DFT results

At the r2SCAN level, orthorhombic Ca3CrN4 (Pmn2_1, #31) shows a mean Ca Bader volume of 13.4 Å3, a mean Cr Bader volume of 8.0 Å3 and a mean N Bader volume of 18.9 Å3.